DFT results

## zinc-blende Ge0.5Si0.5 in F-43m, As_Ge defect, in the growth limit that most favours this defect
r2SCAN with HSE06 band edges results
remark: further charges may be stable
formation energy with Fermi level in mid gap: 0.62 eV

## enstatite (MgSiO3), F_O defect, growth environment most conducive to this defect, lattice site 8c (0.19, 0.57, 0.98)
r2SCAN with HSE06 band edges results
formation energy with Fermi level in mid gap: 0.54 eV